At the PBEsol level, bismuth at the Σ7 (321)[-111] symmetric tilt grain boundary in body-centered cubic molybdenum (one segregated atom for every 0.93 nm² of boundary) (remark: the same calculation in r2SCAN missed its lab check) shows a segregation energy at the most stable site, relative to a substitutional site in bulk Mo (negative = favorable segregation) of -1.63 eV.